r2SCAN+rVV10 predicts that an α-In2Se3-type monolayer of Ga2Se3 (at +4% biaxial strain, uniform polarization reversal at fixed lattice, at the transition state) (remark: not checked against measurements) has a shortest gallium–selenium distance for 4-coordinate gallium of 2.32 Å, a max. Ga-Se distance (Ga CN = 4) of 2.51 Å, a shortest gallium–selenium distance for 6-coordinate gallium of 2.50 Å and a max. Ga-Se distance (Ga CN = 6) of 3.01 Å.